Computed values

formula & symmetry & method & mean Bader basin volume V$_{Bader}$ of Ta [Å3] & mean Bader basin volume V$_{Bader}$ of V [Å3] & mean Bader basin volume V$_{Bader}$ of B [Å3] \\
\hline
VTaB$_4$ & Immm & DFT-r2SCAN & 10.9 & 8.5 & 8.0 \\